Simulation summary

r2SCAN with a full core hole run on reduced-density amorphous InGaZnO₄ (ρ = 5.53 g cm⁻³), O atom (neighbours Ga at 1.93 Å (which has 4 O), Ga at 1.96 Å (4 O), Ga at 1.97 Å (4 O), Ga at 2.13 Å (5 O); 2.21 Å from the defect) at an O vacancy (charge +2; the missing O was bonded to 2 Ga and 1 Zn; nearest metals Ga at 1.8 Å, Zn at 2.0 Å, Ga at 2.1 Å, Ga at 3.3 Å and Ga at 3.7 Å) (remark: such values missed their lab check; a learned potential made the glass) finished: change in oxygen K-edge X-ray absorption onset energy from that of the same atom without the defect = -0.24 eV, O K-edge absorption centroid shift relative to the same atom without the defect = -0.36 eV
r2SCAN with a full core hole run on a-GaZnO (Ga:Zn = 1:1), O atom (neighbours Ga at 1.81 Å (which has 4 O), Zn at 1.89 Å (4 O), Ga at 1.90 Å (3 O); 2.96 Å from the defect) at an O vacancy (charge 0; the missing O was bonded to 1 Ga and 2 Zn; nearest metals Ga at 1.5 Å, Zn at 1.8 Å, Zn at 2.1 Å, Ga at 2.8 Å and Ga at 3.3 Å) (remark: such values missed their lab check; a learned potential made the glass) finished: change in oxygen K-edge X-ray absorption onset energy from that of the same atom without the defect = -0.71 eV, O K-edge absorption centroid shift relative to the same atom without the defect = -0.01 eV
r2SCAN with half a core hole run on amorphous In-Ga-Zn oxide (In:Ga:Zn = 2:3:1), O atom (neighbours Ga at 1.76 Å (which has 3 O), In at 2.06 Å (6 O), Zn at 2.17 Å (5 O); 3.11 Å from the defect) at an O vacancy (charge +2; the missing O was bonded to 2 In and 2 Ga; nearest metals Ga at 2.4 Å, In at 2.5 Å, Ga at 2.6 Å, In at 2.9 Å and In at 3.6 Å) (remark: such values missed their lab check; a learned potential made the glass) finished: change in oxygen K-edge X-ray absorption onset energy from that of the same atom without the defect = -1.24 eV, O K-edge absorption centroid shift relative to the same atom without the defect = -0.22 eV
r2SCAN with a full core hole run on amorphous InGaZnO_x (In/Ga/Zn molar ratio 3/1/2), O atom (neighbours Ga at 1.85 Å (which has 4 O), Zn at 2.00 Å (3 O), In at 2.05 Å (5 O), Zn at 2.42 Å (6 O); 2.78 Å from the defect) at an O vacancy (charge 0; the missing O was bonded to 1 In and 2 Zn; nearest metals Zn at 1.7 Å, Zn at 1.8 Å, In at 1.8 Å, In at 3.2 Å and Ga at 3.5 Å) (remark: such values missed their lab check; a learned potential made the glass) finished: change in oxygen K-edge X-ray absorption onset energy from that of the same atom without the defect = -0.17 eV, O K-edge absorption centroid shift relative to the same atom without the defect = -0.14 eV
r2SCAN with half a core hole run on amorphous InGaZnO_x (In/Ga/Zn molar ratio 1/3/2), O atom (of a hydroxyl; neighbours Zn at 2.03 Å (which has 4 O), In at 2.22 Å (5 O), Ga at 2.27 Å (5 O); H at 0.975 Å; 0.98 Å from the defect) at interstitial H (charge +1; as a hydroxyl; nearest metals Zn at 2.2 Å, Zn at 2.4 Å, In at 2.6 Å, Zn at 2.6 Å and Ga at 2.9 Å) (remark: such values missed their lab check; a learned potential made the glass) finished: change in oxygen K-edge X-ray absorption onset energy from that of the same atom without the defect = 1.50 eV, O K-edge absorption centroid shift relative to the same atom without the defect = 0.96 eV
r2SCAN with a full core hole run on a-InGaO (In:Ga = 2:1), O atom (neighbours Ga at 1.91 Å (which has 4 O), Ga at 1.97 Å (5 O), In at 2.23 Å (5 O), In at 2.26 Å (5 O); 2.9 Å from the defect) at an O vacancy (charge +2; the missing O was bonded to 2 In and 1 Ga; nearest metals Ga at 1.8 Å, In at 2.5 Å, In at 2.6 Å, In at 2.9 Å and In at 3.4 Å) (remark: such values missed their lab check; a learned potential made the glass; includes a lasting rearrangement of the glass) finished: change in oxygen K-edge X-ray absorption onset energy from that of the same atom without the defect = -0.22 eV, O K-edge absorption centroid shift relative to the same atom without the defect = 0.18 eV
r2SCAN with half a core hole run on a-InZnO (In:Zn = 1:2), O atom (of a hydroxyl; neighbours Zn at 1.95 Å (which has 4 O), Zn at 1.99 Å (4 O), Zn at 2.04 Å (4 O); H at 1.030 Å; 1.03 Å from the defect) at interstitial H (charge +1; as a hydroxyl; nearest metals Zn at 2.4 Å, Zn at 2.6 Å, Zn at 2.6 Å, Zn at 2.6 Å and Zn at 2.7 Å) (remark: such values missed their lab check; a learned potential made the glass; the structure isn't a minimum in HSE06) finished: change in oxygen K-edge X-ray absorption onset energy from that of the same atom without the defect = 1.50 eV, O K-edge absorption centroid shift relative to the same atom without the defect = 1.52 eV
r2SCAN with a full core hole run on amorphous InGaZnO_x (In/Ga/Zn molar ratio 3/2/1), O atom (of a hydroxyl; neighbours Ga at 1.86 Å (which has 4 O), In at 2.19 Å (6 O); H at 0.995 Å; 1.0 Å from the defect) at interstitial H (charge +1; as a hydroxyl; nearest metals Ga at 2.5 Å, In at 2.7 Å, Zn at 2.8 Å, Ga at 3.1 Å and In at 3.1 Å) (remark: such values missed their lab check; a learned potential made the glass; includes a lasting rearrangement of the glass) finished: change in oxygen K-edge X-ray absorption onset energy from that of the same atom without the defect = 2.13 eV, O K-edge absorption centroid shift relative to the same atom without the defect = 1.28 eV
LAK with a full core hole on r2SCAN geometries run on a-GaZnO (Ga:Zn = 2:1), O atom (neighbours Ga at 1.84 Å (which has 4 O), Ga at 1.95 Å (3 O), Zn at 2.03 Å (4 O), Zn at 2.38 Å (5 O); 3.26 Å from the defect) at an O vacancy (charge 0; the missing O was bonded to 2 Ga and 1 Zn; nearest metals Ga at 1.5 Å, Ga at 1.5 Å, Zn at 2.3 Å, Ga at 2.9 Å and Ga at 3.3 Å) (remark: such values missed their lab check; a learned potential made the glass) finished: change in oxygen K-edge X-ray absorption onset energy from that of the same atom without the defect = -0.36 eV, O K-edge absorption centroid shift relative to the same atom without the defect = 0.09 eV
r2SCAN with half a core hole run on a-InZnO (In:Zn = 1:5), O atom (of a hydroxyl; neighbours Zn at 1.97 Å (which has 4 O), Zn at 2.01 Å (4 O), Zn at 2.06 Å (4 O); H at 1.006 Å; 1.01 Å from the defect) at interstitial H (charge +1; as a hydroxyl; nearest metals Zn at 2.2 Å, Zn at 2.3 Å, Zn at 2.4 Å, Zn at 2.5 Å and Zn at 2.6 Å) (remark: such values missed their lab check; a learned potential made the glass) finished: change in oxygen K-edge X-ray absorption onset energy from that of the same atom without the defect = 2.32 eV, O K-edge absorption centroid shift relative to the same atom without the defect = 1.34 eV
r2SCAN with a full core hole run on Ga₂O₃ in the amorphous state, O atom (neighbours Ga at 1.85 Å (which has 5 O), Ga at 1.89 Å (4 O), Ga at 1.90 Å (5 O); 2.39 Å from the defect) at an O vacancy (charge +2; the missing O was bonded to 4 Ga; nearest metals Ga at 2.0 Å, Ga at 2.1 Å, Ga at 2.5 Å, Ga at 2.7 Å and Ga at 3.1 Å) (remark: such values missed their lab check; a learned potential made the glass) finished: change in oxygen K-edge X-ray absorption onset energy from that of the same atom without the defect = 0.51 eV, O K-edge absorption centroid shift relative to the same atom without the defect = 0.28 eV
LAK with a full core hole on r2SCAN geometries run on amorphous InGaZnO_x (In/Ga/Zn molar ratio 1/2/1), O atom (neighbours Ga at 1.81 Å (which has 4 O), In at 2.07 Å (4 O), In at 2.42 Å (6 O); 2.03 Å from the defect) at an O vacancy (charge +2; the missing O was bonded to 1 In and 2 Ga; nearest metals Ga at 2.0 Å, In at 2.4 Å, Ga at 3.0 Å, Ga at 3.1 Å and Ga at 3.2 Å) (remark: such values missed their lab check; a learned potential made the glass) finished: change in oxygen K-edge X-ray absorption onset energy from that of the same atom without the defect = -0.35 eV, O K-edge absorption centroid shift relative to the same atom without the defect = -0.23 eV